r2SCAN+U predicts that Na5MnO4 in Pmn21 has a dNN(Mn–O) of 1.90 angstrom and a dNN(Na–O) of 2.25 angstrom.

r²SCAN gives rhombohedral calcium cyanamide in R-3m a dNN(C–N) of 1.23 angstrom and a dNN(Ca–N) of 2.46 angstrom.

r²SCAN predicts that monoclinic Sr₂Bi₂O₅ in P2₁/c has a dNN(Bi–O) of 2.06 angstrom and a dNN(Sr–O) of 2.43 angstrom.

r²SCAN gives La2(CN2)NCl in Cmmm a dNN(C–N) of 1.23 angstrom, a dNN(La–N) of 2.35 angstrom and a dNN(La–Cl) of 3.22 angstrom.

r2SCAN+rVV10 predicts that NpH3CPO5 in P-1 has a dNN(H–C) of 1.09 angstrom, a dNN(P–O) of 1.52 angstrom and a dNN(Np–O) of 1.74 angstrom.

r2SCAN+rVV10 gives monoclinic SnTeSe₄ in C2/m a dNN(Sn–Se) of 2.73 angstrom and a dNN(Te–Se) of 2.81 angstrom.

r2SCAN+rVV10 gives orthorhombic Sr₂GeSe₂S₂ in Ama2 a dNN(Ge–S) of 2.22 angstrom, a dNN(Ge–Se) of 2.36 angstrom and a dNN(Sr–S) of 2.87 angstrom.

r²SCAN gives rutile niobium dioxide a dNN(Nb–O) of 2.01 angstrom.